DFT results

NbMo3 [P4/mmm]
functional: DFT (PBEsol)
lattice constant a: 4.470 Å
lattice constant c: 3.163 Å
density: 10.00 g/cm³
mean distance to the nearest neighbour: 2.738 Å

Sc4In2C [I4/mmm]
functional: MACE-MPA-0 (machine-learned potential)
remark: without LO-TO splitting
highest zone-center phonon: 438 cm-1

SrCuP [P6_3/mmc]
functional: HSE06 hybrid DFT
volume: 20.9 Å³/atom

Hf3TaN [Pm-3m]
functional: MS0
calculated band gap: 0.00 eV